DFT results

r2SCAN meta-GGA predicts that Ca₂ZnAsN [P2₁/m] has a G of 41.6 GPa, a Young's modulus of 103 GPa, a Poisson ratio of 0.24, a crystal density of 3.98 g/cm^3, a bulk modulus under hydrostatic loading of 63.4 GPa and a universal elastic anisotropy index of 0.38.

r2SCAN meta-GGA predicts that K₄W₂O₆S₂·3H₂O [C2/c] has a G of 8.9 GPa, a Young's modulus of 23.7 GPa, a Poisson ratio of 0.33, a crystal density of 3.24 g/cm^3, a bulk modulus under hydrostatic loading of 23.1 GPa and a universal elastic anisotropy index of 0.47.

r2SCAN meta-GGA gives KHoSiS₄ [P2₁] a splitting of the top two valence bands of 0.02 eV.

r2SCAN meta-GGA predicts that Ca₃Ag₈Sn [R3m] has a mean atomic volume of 21.3 Å³ per atom.

r2SCAN meta-GGA predicts that YbCuPb [P6₃/mmc] has a Drude plasma energy ħΩ_p of 3.93 eV, an rms electron group velocity at E_F of 4.25 ×10⁵ m/s, a ρ_0λ product of 13.9 ×10⁻¹⁶ Ω m², a lowest plasma frequency ω_p of 3.20 eV, a maximum plasma energy ħω_p of 5.10 eV and a resistivity × MFP along the best axis of 8.75 ×10⁻¹⁶ Ω m².

r2SCAN meta-GGA predicts that Ba₃LaZn₄ [P4/mmm] has a NN Zn–Zn separation of 3.15 Å, a nearest-neighbour La–Zn distance of 3.23 Å and a nearest-neighbour Ba–Zn distance of 3.47 Å.

r2SCAN+rVV10 predicts that C₅H₈N₆OS₂ [P-1] has a mean atoms-in-molecules (AIM) basin volume for C of 7.4 Å^3, a mean atoms-in-molecules (AIM) basin volume for H of 4.5 Å^3, a mean atoms-in-molecules (AIM) basin volume for O of 15.8 Å^3, a mean atoms-in-molecules (AIM) basin volume for N of 14.1 Å^3 and a mean atoms-in-molecules (AIM) basin volume for S of 26.5 Å^3.

r2SCAN meta-GGA predicts that TiTaMnFe [P4mm] has a mean atoms-in-molecules (AIM) basin volume for Ti of 9.8 Å^3, a mean atoms-in-molecules (AIM) basin volume for Ta of 14.3 Å^3, a mean atoms-in-molecules (AIM) basin volume for Mn of 14.7 Å^3 and a mean atoms-in-molecules (AIM) basin volume for Fe of 15.3 Å^3.

r2SCAN+rVV10 predicts that Rb₃Ce₃ThSe₈ [R-3m] has a DOS effective mass m_d* of the conduction band of 12 m_0, an effective density of states for electrons at T = 300 K of 1.1e+21 cm^-3, a spacing of the two lowest conduction bands in the spin channel of the CBM of 0.00 eV, an energy offset to the CBM of the other spin channel of 0.04 eV, a hole DOS effective mass of 20 m_0 and an effective density of states in the valence band at 300 K of 2.3e+21 cm^-3.

HSE06 hybrid DFT predicts that EuBiVO₅ [P-1] has a calculated E_gap of 0.89 eV.

r2SCAN meta-GGA gives EuHf(AsO₄)₂ [C2] a mean atoms-in-molecules (AIM) basin volume for Eu of 19.5 Å^3, a mean atoms-in-molecules (AIM) basin volume for Hf of 10.0 Å^3, a mean atoms-in-molecules (AIM) basin volume for As of 7.9 Å^3 and a mean atoms-in-molecules (AIM) basin volume for O of 16.2 Å^3.

r2SCAN shifted to the HSE06 gap gives CuAlGeS₄ [I-4] a photon energy at which the direct absorption coefficient reaches 1 μm⁻¹ of 3.22 eV, a calculated absorption onset relative to the band gap of 0.25 eV, a photon energy at which the direct absorption coefficient reaches 10 μm⁻¹ of 3.39 eV, an α at 589 nm (direct transitions only) of 0.00 per μm and a theoretical maximum power conversion efficiency of a 0.5 μm thick solar cell from direct absorption of 2.5 %.

r2SCAN meta-GGA gives CaAu₄ZnIn₂ [R-3m] an In 5p electron count per atom (filled states) of 2.6 and a DOS-weighted average of E − E_F over occupied In 5p states of -3.38 eV.

r2SCAN meta-GGA predicts that FeIr₃Al₂ [P4/mmm] has an optical absorption per unit volume of a small spherical particle in water between 400 and 700 nm of 10 μm²/μm³ and an optical absorption per unit volume of a small spherical particle in water between 700 and 1350 nm of 5.6 μm²/μm³.

r2SCAN meta-GGA predicts that NASICON-type KSn₂(PO₄)₃ has a DOS effective mass m_d* of the conduction band of 0.54 m_0, an effective density of states for electrons at T = 300 K of 9.9e+18 cm^-3, an energy distance from the lowest conduction band to the next of 0.71 eV, a hole mass of 20 m_0, a hole DOS effective mass of 20 m_0 and an effective density of states in the valence band at 300 K of 2.2e+21 cm^-3.

r2SCAN+U predicts that MgV₄O₈ [Pm] has an electron m* (∥ b) of 9.7 m_0, an electron effective mass in a direction tilted 13 degrees from the perpendicular to the ab plane of 16 m_0 and an effective electron mass at 13° to the a direction of 27 m_0.